Calculated properties

An O atom (neighbours Ga at 1.83 Å (which has 4 O), Ga at 1.95 Å (5 O), In at 2.08 Å (6 O); 2.68 Å from the defect) at an O vacancy holding two H (charge 0; as two H on metals; the missing O was bonded to 1 In and 2 Ga; nearest metals Ga at 1.9 Å, Ga at 2.0 Å, In at 2.5 Å, In at 3.1 Å and In at 3.3 Å) in amorphous In-Ga oxide (In:Ga = 2:1) was studied in LAK on r2SCAN geometries (remark: such values missed their lab check; a learned potential made the glass), where its quadrupole coupling C_Q of ¹⁷O equals 5.25 MHz and its field-gradient asymmetry η equals 0.16.
Within rev-vdW-DF2, the reaction Sc(Me-amd)3* → Sc(CH3NC(CH3)NCH2)(Me-amd)2* + H* on Al/Sc-terminated Al3Sc(111) precovered with 2.0 Me-amd per nm² (2.03 nm² cell, Me-amd: N,N'-dimethylacetamidinate) (remark: the layer rearranges into a higher form than its reference, and a lower one may exist) is found to have a C-H distance in the transition state (breaking bond) of 1.66 Å, a magnitude of the transition state's imaginary frequency (rigid slab) of 880 cm-1, a net Bader charge on the adsorbate in the transition state of -1.46 e and a zero-point correction to the forward barrier of -0.16 eV.
An O atom (bonded to 1 Ga and 3 Zn at 1.85 to 2.09 Å) in amorphous oxide of Ga and Zn in the atomic ratio 1:5 (defect-free quenched configuration #5) was studied in HSE06 on r2SCAN geometries (remark: such values missed their lab check; a learned potential made the glass; the sign means little, as η is near 1), where its quadrupole coupling C_Q of ¹⁷O equals 2.87 MHz.
the reaction 5 Al(CH3CH(CH2)CH3)3(g) + Ni(tmeda)Cl2(g) → NiAl3(s) + 2 AlCl(g) + 11 CH3C(CH2)CH3(g) + 6 CH3CCH(g) + C2H2(g) + 2 HCN(g) + 35/2 H2(g) (tmeda: tetramethylethylenediamine) was studied in RPBE//rev-vdW-DF2 (remark: this method missed its lab check, putting depositions too far uphill), where its electronic reaction energy equals 25.18 eV, its reaction free energy with each gas at 1 bar (200 °C) equals -3.33 eV, its reaction free energy with each gas at 1 bar (300 °C) equals -8.24 eV and its reaction free energy with each gas at 1 bar (400 °C) equals -13.17 eV.